1. CO on the clean TiN(111) surface, Ti-terminated, not dissociated, surface concentration 1.08E14 cm-2: vdW-DF2 d_min(C_ads-Ti_surf) 2.00 Å
2. clean C54-TiSi2(001) with adsorbed CH4, not dissociated, surface concentration 0.64E14 cm-2: r2SCAN+rVV10 (remark: the thin slab distorts; the surface is metastable, as it has a lower form) d_min(C_ads-Ti_surf) 2.78 Å, maximum change in C–H bond length upon adsorption 0.012 Å